Formula  Space group  Case  Theory  Remark  Result  measured
Ti-Ir-Co-Al compound TiIrCoAl  P4mm, No. 99  (110) surface plane, d_slab = 8.5 Å  r2SCAN  -  nearest-neighbor distance averaged over all atoms 2.479 Å; film thickness (nucleus to nucleus) 6.642 Å; minimum distance between any two atoms 2.332 Å  -
Rb4In4Po3Te  Cm  -  r2SCAN  -  calculated density 5.176 g/cm3; nearest-neighbor distance averaged over all atoms 3.239 Å; cell length a 9.238 Å; lattice parameter b 11.07 Å; lattice constant c 10.03 Å; conventional unit-cell parameter β 103.3 deg  -
ZrMn2P2  I4/mmm  (100) surface, 7.6 Å film  r2SCAN  doubtful: it includes the strain energy of another functional's geometry  surface energy γ 2.62 J/m2  -
Ni3InBi  P-6m2  -  PBEsol  without LO-TO splitting  top zone-centre optical mode 253 cm-1  -
La-Co-Zn-Bi compound La₂CoZnBi  P4/mmm, No. 123  neutral Zn_Bi, 30-atom cell, μi = μi(pure element)  HSE06  doubtful: it includes the strain energy of another functional's geometry  defect formation enthalpy ΔHf 2.16 eV  -
niobium selenide (Nb₂Se)  C2/m, No. 12  -  HSE06  doubtful: it includes the strain energy of another functional's geometry  E_form -0.66 eV/atom  -
hafnium zirconium titanium nitride (HfZr₂TiN₄)  P3m1, No. 156  (112̄0) surface plane, d_slab = 4.6 Å  rev-vdW-DF2  -  electron work function 3.73 eV  -
AuAg5  P4/mmm  (110) surface, 8.2 Å film  EAM (force field)  -  surface energy γ 0.99 J/m2  -
enargite-type Cu₃SbS₄  -  Ti_Sb, on 1 of 4 sublattice sites  r2SCAN  -  N(E) within ~0.4 eV of EF 0.359 states/eV per atom  -
Ca-Y-Pt compound CaYPt₂  -  film, in (110) orientation,, around 10 Å in thickness, indices relative to the ordered structure's axes, outermost Ca exchanged for Sc  PBEsol  -  calculated electronic band gap 0.00 eV  -
hafnium molybdenum oxide (HfMoO₄)  Cmmm, No. 65  neutral V_Hf, supercell of 24 atoms  LDA  -  N(E) within ~0.4 eV of EF 0.450 states/eV per atom; spin polarisation near the Fermi level 17.31 %; net μ_spin per cell 1.603 μ_B; largest single-site spin moment (m_max) 0.698 μ_B  -
Nb2O5  P-1  -  HSE06  -  calculated width of the largest electronic gap close to EF 3.718 eV; calculated energy separation between the highest filled and lowest empty states 3.718 eV  Nb2O5 (amorphous): band gap = 3.4 eV
Sc3In7  P-1  -  r2SCAN  -  N(E) within ~0.4 eV of EF 0.491 states/eV per atom  -
sodium nickel vanadium fluoride (Na₂NiVF₇)  Imma, No. 74  neutral vanadium-on-Ni antisite, 44-atom cell, μi = μi(pure element)  r2SCAN  not the ground state; doubtful: two programs disagree under PBEsol  defect formation enthalpy ΔHf -2.73 eV  -
lanthanum scandium rhodium silicide (LaScRhSi₂)  I4̄m2, No. 119  (100) surface plane, d_slab = 8.3 Å  HISS  -  electron work function 3.36 eV  -
La3Se2S  P-3m1  O substituting for S, 1 in 4  r2SCAN  -  ΔE_sub -0.39 eV  -
Al₂Ga₆N₅P₃  Pm, No. 6  neutral V_Ga (site 6 of 6), 32-atom cell, μi = μi(pure element)  LDA  doubtful: it includes the strain energy of another functional's geometry  defect formation enthalpy ΔHf 3.15 eV  -
iron silicide (Fe₂Si)  P3̄m1, No. 164  Sb_Si, x_Sb = 25%  r2SCAN  -  cell length a 4.020 Å; lattice constant c 5.250 Å; average of the 8 shortest interatomic distances from the doping site 2.652 Å; volumetric strain based on volume per atom 15.48 %  -
Ga₈N₃As₄Sb  P3m1, No. 156  -  r2SCAN  -  N(E) within ~0.4 eV of EF 0.091 states/eV per atom  -
MnGeCl₄  C2/m, No. 12  neutral Cuᵢ, 36-atom cell, μi = μi(pure element)  HSE06  doubtful: it includes the strain energy of another functional's geometry  defect formation enthalpy ΔHf 2.89 eV  -
Rh-Pt-Cu compound RhPtCu₂  R3m, No. 160  (112̄0) surface plane, d_slab = 5.3 Å  HSE12  -  N(E) within ~0.2 eV of EF 0.380 states/eV per atom  -
KRhTe2  P-3m1  Ru substituting for Rh, 1 in 9  PBEsol  -  ΔE_sub 1.16 eV  -
niobium germanide (Nb₂Ge)  I4/mcm, No. 140  Ti_Nb, on 1 of 16 sublattice sites  r2SCAN  -  cell length a 6.191 Å; lattice constant c 5.312 Å; average of the 15 shortest interatomic distances from the doping site 3.069 Å; volumetric strain based on volume per atom -0.366 %  -
lithium iron tungsten oxide (LiFeW₂O₈)  C2/c, No. 15  Ni_Fe, on 1 of 4 sublattice sites  r2SCAN  not the ground state  cell length a 9.247 Å; lattice parameter b 11.45 Å; lattice constant c 4.876 Å; average of the 6 shortest interatomic distances from the doping site 1.965 Å; volumetric strain based on volume per atom -0.840 %  -
AlIn₃P₃As  Cm, No. 8  neutral V_As (site 2 of 2), 32-atom cell, μi = μi(pure element)  PBEsol  doubtful: it relaxed to a cell whose proportions differ from the given one's by over 8%  defect formation enthalpy ΔHf 2.92 eV  -
Ti-Nb-In compound Ti₂NbIn  Fm3̄m, No. 225  (110) surface plane, d_slab = 11.6 Å  PBEsol  -  N(E) within ~0.2 eV of EF 1.170 states/eV per atom  -
Mn12W2CrFe  Imm2  -  PBEsol  -  N(E) within ~0.4 eV of EF 1.367 states/eV per atom; spin polarisation near the Fermi level 43.12 %; arithmetic mean of the Voigt and Reuss shear moduli 100.9 GPa; Young's modulus E in the Hill approximation 267.4 GPa; maximum zone-centre vibrational frequency of the computational cell 305.1 cm-1; largest single-site spin moment (m_max) 2.357 μ_B  -
platinum palladium boride (Pt₂PdB)  Cmcm, No. 63  (100) surface plane, d_slab = 5.1 Å  LDA  doubtful: it includes the strain energy of another functional's geometry  surface energy γ 2.27 J/m2  -
ScMnSi  Pnma  -  HSE06  -  atomic volume 17.5 Å³ per atom  -
ReSeTe  F-43m  (110) surface, 9.0 Å film  HISS+SOC  doubtful: the gap is so narrow that the bands may be crossed or inverted  calculated minimum direct energy gap 0.156 eV  -
scandium ruthenium germanide (Sc₄Ru₇Ge₆)  Im3̄m, No. 229  -  r2SCAN  -  cell length a 8.110 Å  -
nickel vanadium oxide (NiVO₄)  C2/m, No. 12  (001) surface plane, d_slab = 6.0 Å  HSE06  -  ionization potential 8.29 eV  -